Compound	Space group	Case	Theory	Remark	Total spin moment m_s of the cell [Bohr magnetons]	Maximum local spin moment [Bohr magnetons]
SnGe5 (tin germanide)	P63mc	P_Ge (site 4 of 5), site fraction 1/40	LDA	doubtful	0.000	0.000
tetragonal STO	-	Mo_Ti, site fraction 1/8	r2SCAN+D3(BJ)-ATM	-	2	0.931
CaAl2B2O7	R32	Sn_Al, site fraction 1/8	r2SCAN	-	1	0.217
CdSnSiO5	C2/c	neutral Si vacancy, 48-atom cell	r2SCAN+rVV10	-	2	0.393
CsVN2 (cesium vanadium nitride)	Fd-3m	neutral Vac_V, 32 atoms/cell	r2SCAN+rVV10	-	5	0.463
Mg2TiO4	P4122	As substituting for Mg (6-fold site), 1 in 8	vdW-DF	-	1	0.753
KTaO3	Pm-3m	Pt substituting for Ta, 1 in 7	BLYP	-	1	0.307
CaMnGe2O7	C2	F_O (site 2 of 4), site fraction 1/21	r2SCAN+rVV10	-	10	3.387
RbInW2O8	P-3m1	Ta substituting for W, 1 in 6	BEEF-vdW	-	1	0.449
bromide of Millon's base	P63/mmc	S_Br (11-fold site), site fraction 1/8	r2SCAN+D3(BJ)	-	1	0.786
pyrochlore neodymium stannate	-	S_O (next to 4 Nd), site fraction 1/28	r2SCAN	-	24	2.684
2H-WS2	P63/mmc	Co substituting for W, 1 in 8	vdW-DF-cx	doubtful: the moment doesn't fit the electron count, so bands are partly filled on this k-mesh	2.047	1.279
Y3Sc2Al2N7 (yttrium scandium aluminum nitride)	C2/m	O_N (next to 3 Al and 3 Y), site fraction 1/21	r2SCAN	doubtful	0.373	0.034
Ba3NiO4	R-3c	Cr substituting for Ni, 1 in 4	r2SCAN	doubtful: two programs disagree under PBEsol	8	1.670
In2Ga2SeTe3	P3m1	Cd substituting for In (site 1 of 2), 1 in 8	HSE06+D3(BJ)	doubtful	0.500	0.118
1T-tin(IV) sulfide	-	Cr_Sn, site fraction 1/9	r2SCAN+rVV10	doubtful: the moment doesn't fit the electron count, so bands are partly filled on this k-mesh	2.13	2.816